Zr2TiN3 (space group Immm) by r²SCAN => unscreened plasma energy of free electrons 7.55 eV, least unscreened plasma energy over polarisations 7.16 eV, lowest plasmon 15.12 eV, plasmonic quality −ε1/ε2 at 633 nm 3.2, sunlight absorbed by an opaque piece 21 %, daylight through a 10 nm film 63 %